Calculated properties

V₄SiTe₄ (Pbam)
functional: r2SCAN+rVV10
per-atom electron population of the occupied V(3d) states: 4.0
V 3d-band center vs. EF (occupied states): -1.84 eV
per-atom electron population of the occupied Si(3p) states: 3.0
per-atom electron population of the occupied Te(5s) states: 1.8
Te 5s-band center vs. EF (occupied states): -11.37 eV
per-atom electron population of the occupied Te(5p) states: 4.3

ScRuPdAl (F4̄3m)
functional: r2SCAN meta-GGA
shear modulus: 83.5 GPa
E: 215 GPa
ν: 0.29
ρ: 7.67 g/cm3
bulk modulus under hydrostatic loading: 167 GPa
universal anisotropy index A^U: 0.00

Ag5BiSe5 (C2/m)
functional: r2SCAN meta-GGA
single-crystal elastic constant C46: 1.1 GPa

ScPd₅Zn₄ (P4/mmm)
functional: r2SCAN meta-GGA
Re(ε) at 633 nm: -7.5
absorptive part ε2 of the complex permittivity for 633 nm light: 10

InAl₃Sb₄ (P4̄3m)
functional: r2SCAN+rVV10
electron effective mass for density of states calculations: 0.31 m0
effective density of states at the conduction band edge at 300 K: 4.3e+18 cm⁻³
energy offset of the second conduction band from the first: 0.24 eV
effective mass of a hole (m*h): 0.40 m0
hole DOS effective mass: 1.5 m0
Nv at 300 K: 4.6e+19 cm⁻³

BaSrAsI (R3m)
functional: r2SCAN+rVV10
bulk modulus divided by modulus of rigidity: 1.68
speed of longitudinal sound waves: 3.36 km s⁻¹
shear wave velocity: 1.94 km s⁻¹
vm: 2.15 km s⁻¹
Debye characteristic temperature: 190 K
minimal lattice thermal conductivity (k_min): 0.35 W/(m K)

Mg₂MnNbN₄ (P2/m)
functional: r2SCAN meta-GGA
Drude plasma energy ħΩ_p: 2.73 eV
√⟨v_F²⟩: 3.94 ×10⁵ m/s
resistivity–mean free path product (ρλ): 26.7 ×10⁻¹⁶ Ω m²
lowest plasma frequency ωp: 2.01 eV
maximum Drude plasma frequency: 3.17 eV
ρλ product along the best axis: 20.8 ×10⁻¹⁶ Ω m²

Sr₂Zn₄Ga₃Si (P4̄m2)
functional: r2SCAN meta-GGA
Drude plasma energy ħΩ_p: 5.38 eV
√⟨v_F²⟩: 8.09 ×10⁵ m/s
resistivity–mean free path product (ρλ): 14.3 ×10⁻¹⁶ Ω m²
lowest plasma frequency ωp: 3.97 eV
maximum Drude plasma frequency: 5.96 eV
ρλ product along the best axis: 11.6 ×10⁻¹⁶ Ω m²